Simulation summary

At the scalar-relativistic r2SCAN level, an isolated neutral V–Se atom pair (lowest electronic state found, relative to the separate atoms) (remark: not checked against measurements) shows a pair interaction energy at an interatomic distance of 0.6 Å of 727.3 eV, a pair interaction energy at an interatomic distance of 0.7 Å of 441.9 eV and a pair interaction energy at an interatomic distance of 0.8 Å of 278.2 eV.
At the rev-vdW-DF2 on r2SCAN+rVV10 geometries level, one CH4 molecule in hydrogenated amorphous silicon carbonitride (SiCN:H) with 21% H (modelled as Si46N32C26H28) (at one cell's lowest site, centred 1.74 Å from the nearest atom of the undisturbed glass, closest contact H to H 2.13 Å) (remark: not checked against measurements; the glass is a bond-switching model; bonds of the glass change; for the intact gas, which may also react with the glass; counted from a lower form of the glass) shows a solution energy (relative to the free gas, negative if bound) of -0.29 eV.
According to B2GP-PLYP-D3(BJ)//ωB97X-D3(BJ), the gas-phase dissociative electron attachment e⁻ + ZrEtCl2 → ZrCl2⁻ + C2H5 (remark: not checked against measurements) has a thermochemical threshold at 0 K of 1.52 eV.
At the optB88-vdW//rev-vdW-DF2 level, CH3CO on the (0001) surface of ruthenium (remark: the same calculation in rev-vdW-DF2 missed its lab check) shows a ΔE_form with CH4, H2O and H2 gases as the energy reference of 1.32 eV.
At the HSE level, Mg on Si's site in β-Si3N4 (space group P63/m) (in its lowest form at each charge) (remark: the supercell may bias an open shell's anisotropy; not checked against measurements) shows a lowest of the three principal elastic dipole components, charge -1, Fermi level pinned to the VBM (positive = lattice dilation) of 12.4 eV, an intermediate principal value of the force dipole tensor (elastic dipole, positive for dilation of the crystal) in the -1 charge state, EF at the valence band top of 15.6 eV and a maximum principal elastic dipole, charge -1, EF − E_VBM = 0 (positive for expansion) of 19.9 eV.
According to r2SCAN+rVV10, an unsupported ultrathin film of rutile-phase GeO2 (P42/mnm) consisting of 2 cation planes parallel to (101) (bare) (remark: not checked against measurements; the film left that phase as it relaxed, and what it became depends on the search) has an avg. bond length (cation layer no. 1 from the surface, top/bottom avg.) of 1.751 angstrom.
According to ωB97M-V//r2SCAN+rVV10, the reaction O-H* + Ru(cymene)(chd) → O-Ru(chd)(cymene·H)* (Ru(cymene)(chd) = (1,3-cyclohexadiene)(p-cymene)ruthenium) on amorphous HfO2 with 6.7 OH per nm² (1.19 nm² cell) (remark: r2SCAN+rVV10 missed its lab check on barriers; a lower path may exist; one patch of a glass that a learned potential made) has an ETS − EIS, with the adsorbed state as initial state (IS) of 2.22 eV and an ETS relative to the separated reactants of 0.60 eV.
At the HSE06 on r2SCAN+rVV10 geometries level, monoclinic (P21/c) Hf0.5Zr0.5O2 with Ga on 18.8% of the cation sites and compensating vacancies on 4.69% of the O sites (stress-free, one quasi-random Hf13Zr13Ga6O61 cell) (remark: not checked against measurements) shows an E − E_Pca2_1 of -89.2 meV per formula unit.
According to r²SCAN, nitrogen incorporated in place of oxygen in an amorphous Ga-Zn-O network (Ga-to-Zn ratio of 2 to 1) (at an O site originally bonded to Ga at 1.85 Å, Ga at 2.03 Å, Zn at 2.12 Å, Zn at 2.15 Å, Fermi level at the conduction band minimum, against ½N2 and ½O2) (remark: a learned potential made the glass; not checked against measurements, and a related check on crystals missed; one site in one model; includes a lasting rearrangement of the glass) has an E_f (q = +1) of 5.48 eV.
According to r2SCAN on HSE06 geometries, Ga-site Hg (Hg_Ga) in monoclinic indium gallium zinc oxide (InGaZnO4) (space group No. 10) (Ga and Zn ordered in rows, charge 0, spin 1/2, about Cs symmetry, nucleus: Zn with 5 O at 1.98 to 2.18 Å, 2.07 Å from the atom with the most spin, mean of 2 alike) (remark: the isotropic part lacks core polarization) has an a_iso(⁶⁷Zn) of -8.10 MHz and a ⁶⁷Zn anisotropic hyperfine constant b (A∥ = a + 2b) of 0.82 MHz.
According to r2SCAN+rVV10, a surface Co atom (bonded to 7 Si, and to S of the adsorbate; 0.7 Å below the adsorbate-free surface's top heavy atom) beside reacted SOCl2 (split into OS (on Co and Si) and 2 × Cl (on Co and Si)) on pristine CoSi2(111) terminated by a complete Si–Co–Si triple layer (coverage 0.91 per nm²) (remark: other products may be lower) has a smallest bonded Co–Si distance of 2.26 angstrom, a d_max(Co–Si) of 2.36 angstrom and a r(Co_surf–S_ads) of 2.17 angstrom.
At the optB88-vdW//rev-vdW-DF2 level, POF3* → PF3* + O* on Rh(211) (remark: not checked against measurements) shows a ΔEr (each adsorbed species calculated separately) of -0.55 eV.
At the rev-vdW-DF2 level, outward diffusion of N at the ferromagnetic Co(0001) surface (2.1 N atoms/nm², from its most stable site up to 2.15 Å deep to that on the surface) shows a zero-point-exclusive overall barrier height of 0.53 eV, a ZPE-corrected barrier minus uncorrected barrier of -0.01 eV and a preexponential factor A at 300 °C of 6.8e+12 s⁻¹.
According to r2SCAN+rVV10, atomic O adsorbed on GaAs(100)-(2×2), ending in As dimers with one H each (coverage 0.78 per nm²) (remark: at best metastable, as a reacted form is lower in r2SCAN+rVV10; a bond of the surface opens) has an E_def,surf of 1.64 eV, an E_int between the deformed adsorbate and surface of -6.46 eV, a non-local van der Waals contribution to the adsorption energy of -0.06 eV, a change in zero-point energy upon adsorption of 0.07 eV and a maximum adsorbate vibrational wavenumber (harmonic approximation) of 545 cm-1.
According to a collision-limit estimate on ωB97M(2)//PBE0-D3(BJ), the gas-phase reaction BCl2(NCO) → BCl2 + NCO (remark: not checked against measurements) has a log10 of the upper limit to the high-pressure-limit rate constant (s⁻¹) at 200 °C of -43.1, a log10 of the upper limit to the high-pressure-limit rate constant (s⁻¹) at 300 °C of -32.4 and a log10 of the upper limit to the high-pressure-limit rate constant (s⁻¹) at 400 °C of -24.8.
At the r²SCAN level, an O atom (bonded to 4 In; 2.81 Å from the defect) at an O vacancy holding one H (charge -1; as H on metal; the missing O was bonded to 3 In; nearest metals In at 2.1 Å, In at 2.2 Å, In at 2.4 Å, Ga at 2.9 Å and In at 3.5 Å) in amorphous InGaZnO_x (In/Ga/Zn molar ratio 10/1/1) (remark: such values missed their lab check; a learned potential made the glass; it may ionize in a larger cell; metals trap two of the electrons, and in HSE06 such forms are almost never as stable as charge +1; includes a lasting rearrangement of the glass) shows a ¹⁷O quadrupolar coupling constant C_Q of -2.10 MHz and an electric field gradient asymmetry parameter of 0.61.
According to r²SCAN, N on O's site in amorphous In-Ga-Zn oxide (In:Ga:Zn = 5:1:3) (Fermi level at the conduction band minimum, against ½N2 and ½O2) (remark: a learned potential made the glass; not checked against measurements, and a related check on crystals missed; a single hole may be bound too weakly) has a std. dev. of formation energy over sites, q = 0 of 0.23 eV.
At the r2SCAN+rVV10 level, Al 6-mer on monolayer hexagonal BN (unreacted with the surface) (remark: this method missed its lab check) shows an energy of the heaped or upright form less the flat-lying form of -0.77 eV.
According to r²SCAN, Cl on a Ru site at the Σ9 (221)[1-10] symmetric tilt grain boundary of CsCl-structured RuAl (substituting for Ru 2.9 Å from the boundary plane, one solute atom per 0.80 nm²) (remark: not checked against measurements) has a ΔE_seg from a substitutional site in bulk RuAl (negative = attractive) of -0.82 eV.
According to r2SCAN+rVV10, the reaction Zr* + F* + Hhfac(g) → Zr(hfac)* + HF(g) at a top Zr atom (originally bonded to 6 F) on amorphous ZrF4 (1.39 nm² cell) (remark: not checked against measurements; one site of one small amorphous model) has an energy change on ligand uptake of -0.29 eV.
At the r2SCAN+rVV10 level, wurtzite-structure GaN containing 16.7 at.% magnesium and 16.7 at.% hafnium relative to total cations ((0001) film at +2% biaxial strain, one quasi-random Ga32Mg8Hf8N48 cell, single domain) (remark: not checked against measurements) shows a C11 of 267 GPa, a C12 of 114 GPa, a C13 of 106 GPa, a C33 of 206 GPa and a C44 of 87 GPa.
At the transition-state theory on rev-vdW-DF2//r2SCAN+rVV10 level, dimethylbis(methylcyclopentadienyl)hafnium adsorbed on bare Pt(111) slab (1.07 nm² cell) (remark: this method missed its lab check on desorption; a lower, reacted state exists; its electronic state is in doubt) shows an activation energy of non-dissociative desorption at 250 °C (Arrhenius) of 1.66 eV, a decadic logarithm of the molecular desorption rate constant in s⁻¹ at 150 °C of 0.0, a decadic logarithm of the molecular desorption rate constant in s⁻¹ at 250 °C of 3.8, a decadic logarithm of the molecular desorption rate constant in s⁻¹ at 350 °C of 6.3 and a decadic logarithm of the molecular desorption rate constant in s⁻¹ at 450 °C of 8.2.
At the r2SCAN+rVV10 level, AlN, layered hexagonal, buckling suppressed by constraint, cation-site dopants Ca (8.33%) and V (4.17%) (stress-free, one quasi-random Al42Ca4V2N48 cell) shows an effective coordination number (ECN) of N of 4.3 and an average bond distance of N to its bonded neighbors of 1.953 angstrom.
At the transition-state theory on HSE06-D3(BJ)//r2SCAN+rVV10 level, the reaction N-H* + InMe3 → N-InMe2* + CH4 (first ligand exchange) on α-cristobalite SiO2(101) with NH2 at an areal density of 4.9 × 10¹⁴ cm⁻² (1.63 nm² cell) (remark: r2SCAN+rVV10 missed its lab check on barriers; the surface is metastable, as it has a lower form) shows a log10(kf/s⁻¹) at 100 °C starting from the adsorbed pre-reaction complex of -4.3, a log10(kf/s⁻¹) at 200 °C starting from the adsorbed pre-reaction complex of -0.7, a log10(kf/s⁻¹) at 300 °C starting from the adsorbed pre-reaction complex of 1.7 and a log10(kf/s⁻¹) at 400 °C starting from the adsorbed pre-reaction complex of 3.3.
At the optB88-vdW level, hexagonal carbon (C) (space group No. 194) (graphitic structure, in tension along [2-1-10], other stresses relaxed) shows a true tensile stress σ at ε = 27.5% of 113.2 GPa, a true tensile stress σ at ε = 30% of 112.0 GPa, a true tensile stress σ at ε = 32.5% of 111.7 GPa and a true tensile stress σ at ε = 35% of 110.0 GPa.
At the harmonic transition-state theory on RPBE//rev-vdW-DF2 level, the elementary step Al(CH3CH(CH3)O)Cl* → AlCl* + CH3CH(CH3)O* over γ-TiAl(110) with Al termination shows a log10 kf(200 °C) in s⁻¹ of 4.4, a log10 kf(300 °C) in s⁻¹ of 5.8, a log10 kf(400 °C) in s⁻¹ of 6.8 and a log10 of the site-normalized backward rate constant in s⁻¹ at unit coverages, 300 °C of 8.5.
At the HSE06 at r2SCAN's lattice level, Ge on Si's site next to interstitial N in diamond cubic Si (space group Fd-3m) (charge -1, C1 symmetry) shows an average distance between the defect N and its 2 neighbouring Si atoms in a supercell of 64 lattice sites sampled at a single k-point of 1.643 angstrom.
At the rev-vdW-DF2 level, CH3CH2CH2/HfSi(210) (Si termination, lattice parameters b < c < a) (remark: this method missed its lab check) shows a reaction energy of formation from gaseous CH4 and gaseous H2 of 1.66 eV.
According to DD-RSH-CAM, Zr-site Ga (Ga_Zr) in rhombohedral lead zirconate titanate 50/50 (Pb2ZrTiO6) (space group No. 160) (remark: this method missed its lab check) has an upper limit of the stable charge-state range of 1 e and a lowest charge state that is stable of -1 e.
According to r²SCAN, an O atom (bonded to 1 Ga and 3 Zn; 3.26 Å from the defect) at interstitial H (charge -1; as H on metal; nearest metals Zn at 1.6 Å, Zn at 1.7 Å, In at 2.9 Å, In at 3.1 Å and Zn at 3.3 Å) in amorphous InGaZnO_x (In/Ga/Zn molar ratio 2/1/3) (remark: such values missed their lab check; a learned potential made the glass; usually not the lowest form at this charge) has a ¹⁷O quadrupolar coupling constant C_Q of 1.58 MHz and an electric field gradient asymmetry parameter of 0.69.
At the HSE06 on r2SCAN+rVV10 geometries level, a 5-layer stack of MoS2 in AbA BcB CbC BaB AcA stacking (sites lettered from the bottom, anions in capitals) (remark: not checked against measurements) shows an EC(K) − E_vac,top of -4.368 eV, a layer-projected weight of the conduction band minimum (CBM) on layer 1 from the bottom of 100 %, a layer-projected weight of the conduction band minimum (CBM) on layer 2 from the bottom of 0.00 %, a layer-projected weight of the conduction band minimum (CBM) on layer 3 from the bottom of 0.00 %, a layer-projected weight of the conduction band minimum (CBM) on layer 4 from the bottom of 0.00 % and a layer-projected weight of the conduction band minimum (CBM) on layer 5 from the bottom of 0.00 %.
At the HSE06+rVV10 on r2SCAN+rVV10 geometries level, one Fe atom on a substrate-free 1T-SnS2 single layer with an isolated S vacancy in the upper atomic plane of S (remark: not checked against measurements) shows an energy barrier for penetration through the sheet from above, measured from the landing site of 1.44 eV, an Ea for penetration of the sheet from below, from the landing site of 2.71 eV and a trans-sheet penetration energy barrier measured from the deepest adsorption or binding site of 2.56 eV.